## Ba2MoO5 (space group Pna21), neutral Mo vacancy, Mo-rich
r²SCAN results
unrelaxed formation energy: 17.47 eV

## Ni₂ZrSb (space group P6₃/mmc, No. 194), neutral V_Sb, Sb-rich
r²SCAN results
unrelaxed formation energy: 3.58 eV

## NiV₂S₄ (space group C2/m, No. 12), neutral v_V, V-rich
r²SCAN results
unrelaxed formation energy: 4.23 eV